A B_Si center in Ca2GeSiN4 (I-4) (1-in-4 replacement) was studied in r2SCAN meta-GGA, where its substitution energy equals 3.77 eV. An As_Ge center (site 1 of 3) in La2Pt3HfGe4 (C222) (1-in-12 replacement) was studied in optB88-vdW (remark: doubtful: it includes the strain energy of another functional's geometry), where its substitution energy equals 0.15 eV.